Within HSE06 ΔSCF on r²SCAN+rVV10 geometries, a Cl atom (in Cl3HMoS; bonded to Mo; one of 3 alike) of the adsorbed product of the step O-MoCl4* + H2S → O-MoCl3(SH)* + HCl (earlier: MoCl5 binds at O-H and loses Cl as HCl) on (101) surface of α-cristobalite SiO<sub>2</sub> with a single-silanol density of 4.9 nm⁻² (0.61 nm⁻² coverage) (remark: not checked against measurements; the product may have lower forms) is found to have a core-level Cl 2p3/2 binding-energy shift (relative to Cl bonded to H in gaseous HCl) of -2.48 eV.
Within CCSD(T)//PBE0-D3(BJ), the gas-phase reaction Zr(OMe)4(OMe2) → Zr(OMe)4 + Me2O (remark: not checked against measurements) is found to have a bond dissociation enthalpy at 298 K of 48.2 kJ/mol.
Within PBEsol on r²SCAN geometries, an extra K atom in organosilicate glass (SiCOH) with one methyl group to each Si (charge +1, mean over cells) (remark: not checked against measurements; the glass is a bond-switching model) is found to have a barrier to migrate 10 Å from its lowest site of 0.55 eV.
gaseous CrBr4 (name: chromium tetrabromide) was studied in ωB97M-V//ωB97X-D3(BJ), where its change in the anion's energy on relaxing from the neutral's geometry equals -0.63 eV.
gaseous NHEt (name: ethylaminyl radical) was studied in PBE0-D3(BJ)//ωB97X-D3(BJ) (remark: this method's mean absolute error is over its lab check's limit), where its adiabatic electron affinity equals 0.41 eV.
A Hg<sub>C</sub> center in cubic diamond (C) (lowest-energy configuration for each charge state) was studied in hybrid DFT (HSE06), where its relaxation volume (charge +1, Fermi level at the valence band top) equals 16.1 Å³, its relaxation volume (charge +1, Fermi level at the conduction band bottom) equals 17.0 Å³, its slope of the formation energy with tensile biaxial strain in the (001) plane (charge +1, Fermi level at the valence band top) equals -834 meV/% and its slope of the formation energy with tensile strain under uniaxial stress along [110] (charge +1, Fermi level at the valence band top) equals -413 meV/%.
Within rev-vdW-DF2//r²SCAN+rVV10, the reaction N-SiH2I* + N → N-SiHI* + NH (hydrogen abstraction by a radical; following N-H* + SiH2I2 → N-SiH2I* + HI; the grafted Si is bonded to one NH of the surface) on β-Si3N4(0001) with 6.0 NH2 and 6.0 NH per nm² (1.50 nm² cell) (remark: not checked against measurements; no other adsorption site was searched) is found to have an adsorption energy before reaction (negative if bound) of -0.13 eV.
the aqueous cleavage of the Ga-O bond of [Ga(H2O)5-OH2]³⁺ by water (solvent exchange reaction in pure water, 3 more waters included explicitly) was studied in PBE0-D3(BJ)/SMD//B3LYP-D4 (remark: this method missed its lab check; continuum solvation is poor at so high a charge), where its Gibbs energy of the reactant complex relative to the separated reactants (25 °C) equals -50.5 kJ/mol, its Gibbs energy of the transition state relative to the separated reactants (Ga-O breaks, 25 °C) equals -4.9 kJ/mol and its Gibbs energy of the product complex relative to the separated reactants (25 °C) equals -45.9 kJ/mol.